DFT results

Q: What does HSE06 give for InAlCu2Br8 in C2 (2 + 2 superlattice)?
A: The density is 3.736 g/cm³, the mean distance to the nearest neighbour is 2.413 Å, the lattice constant a is 8.663 Å, the lattice constant b is 10.73 Å, the lattice constant c is 17.37 Å and the β of the conventional cell is 90.12 °.